First-principles data

formula	symmetry	case	functional	remark	isotropic hyperfine constant a(²⁹Si) [MHz]	axial component b of the ²⁹Si hyperfine tensor (A∥ = a + 2b) [MHz]
Si-I	-	complex formed by hydrogen at an interstitial site and substitutional germanium, charge 0, spin 1/2, about C3v symmetry, nucleus: Si with 4 Si at 2.34 to 2.36 Å, 5.66 Å from the atom with the most spin, mean of 3 alike	PBEsol on HSE06 geometries	this charge is never the stable one; probably depends on the cell's size; the isotropic part lacks core polarization	-28.2	-0.75
4H-SiC	-	complex formed by oxygen at an interstitial site and nitrogen at an interstitial site, 4H polytype, charge +2, spin 1/2, about Cs symmetry, nucleus: Si with 4 C at 1.85 to 1.90 Å, 2.77 Å from the atom with the most spin, mean of 2 alike	DD-PBE0 on HSE06 geometries	the isotropic part lacks core polarization	-52.6	-7.92
β-Si3N4	P63/m	Y on Si's site, charge 0, spin 1/2, about Cs symmetry, nucleus: Si with 4 N at 1.70 to 1.73 Å, 1.73 Å from the atom with the most spin	HSE06	the isotropic part lacks core polarization	23.9	0.40
alpha-quartz SiO2	P3221	Sb on Si's site, charge 0, spin 1/2, about C1 symmetry, nucleus: Si with 4 O at 1.61 to 1.62 Å, 3.34 Å from the atom with the most spin	HSE06	the isotropic part lacks core polarization	-13.9	-0.98